Crystal	Space group	System	Functional	Density of states within about 0.2 eV of the Fermi energy [states/eV per atom]
MoZn2	Cmcm, no. 63	-	N12	0.457
CaLaY2Te4	P2/m	+0.8% uniaxial strain along [001]	r2SCAN+SOC	0.528